Simulation summary

1. Cu2Al2TeS3 (C2, No. 5), (001) facet: r²SCAN surface formation energy 0.45 J/m^2
2. Ca4Zr3TiO12 (I4mm, No. 107), (101) facet: r²SCAN+rVV10 surface formation energy 1.37 J/m^2
3. PSe (P21/c, No. 14), (100) facet: r²SCAN+rVV10 surface formation energy 0.13 J/m^2
4. Sc3GeSe2 (C2/m, No. 12), (10-1) facet: r²SCAN+rVV10 surface formation energy 0.83 J/m^2
5. Sc2TiPt3 (Immm), (001) surface: r²SCAN surface formation energy 1.29 J/m^2
6. Ta2CrB2 (P4/mbm), (221) surface, no spin: r²SCAN+rVV10 surface formation energy 4.28 J/m^2
7. Tb5Zn4In (P4/mmm, No. 123), (111) facet: r²SCAN surface formation energy 1.17 J/m^2
8. hexagonal YGaO3 (P63cm, No. 185), (10-10) facet: r²SCAN+rVV10 surface formation energy 1.30 J/m^2